trigonal GeSb4Te7, point defect Rh_Sb (site 1 of 2), 1 out of 12; PBEsol (remark: doubtful: it includes the strain energy of another functional's geometry); energy of substitution 0.31 eV